Simulation summary

According to r²SCAN+D3(BJ), CaAgTeI in R$\bar{3}$m has a formation energy of -1.29 eV per atom. According to r²SCAN+D3(BJ), NbW3S5Te3 in P3m1 (+3% biaxial strain in the (0001) plane, other dimensions held) has a mean distance to the nearest neighbour of 2.529 Å, a shortest distance from W to its first shell of neighbours of 2.442 Å and a longest distance from W to its first shell of neighbours of 2.728 Å. According to r²SCAN+rVV10, Co$_{5}$Ni$_{3}$Pt$_{2}$ in Amm2 (+6.75% shear strain between [010] and [001]) has a magnetic moment of 1.27 μB per atom. At the AM05 level, Li$_{2}$MgBr$_{4}$ in Cmmm (+1.6% uniaxial strain along [010]) shows a computed band gap of 4.60 eV. According to r²SCAN, SrRhO$_{6}$Cl in P312 (remark: doubtful: two programs disagree under PBEsol) has a volume of 12.7 Å³ per atom. According to GGA-PBEsol, CaAgPb$_{2}$ in P4/nmm has a bulk modulus of 47 GPa. At the GGA-PBEsol level, Pd3Fe7 in C2/m shows a density of states within about 0.2 eV of the Fermi level of 0.915 states/eV per atom, a spin polarisation near the Fermi level of -63.41 % and a largest spin moment on one atom of 2.749 μB. At the GGA-PBEsol level, Sr4CuAuSb2 in P4/mmm (on the lattice of Sr4CuAuBi2) shows a bulk modulus of 35 GPa.